Q: What does rev-vdW-DF2 give for PH3 adsorbate on the clean (111) surface of silver (molecular adsorbate, areal density 0.87 nm⁻²)?
A: The length of the shortest adsorbate-to-surface P-Ag bond is 2.51 Å.